Q: What does DFT (r2SCAN) give for a Ga atom (neighbours O at 1.81, 1.85 and 1.88 Å; H at 1.60 Å; nearest metal Ga at 2.90 Å; 1.6 Å from the defect) at an O vacancy holding one H (charge +1; as H on metal; the missing O was bonded to 1 In, 2 Ga and 1 Zn; nearest metals Ga at 1.8 Å, Zn at 2.1 Å, In at 2.3 Å, Ga at 2.3 Å and Ga at 3.4 Å) in amorphous InGaZnO4 (remark: such values missed their lab check; a learned potential made the glass)?
A: The quadrupole coupling C_Q of ⁷¹Ga is 8.4 MHz and the field-gradient asymmetry η is 0.42.